First-principles data

Q: What does r2SCAN+rVV10 give for In₂ZnTeSe₃ (P1, #1)?
A: The occupied Te 5s band center relative to the valence band maximum is -10.65 eV, the number of 5p electrons per tellurium atom in filled states is 4.5, the occupied Te 5p band center relative to the valence band maximum is -2.07 eV, the number of 4p electrons per selenium atom in filled states is 4.7 and the occupied Se 4p band center relative to the valence band maximum is -2.52 eV.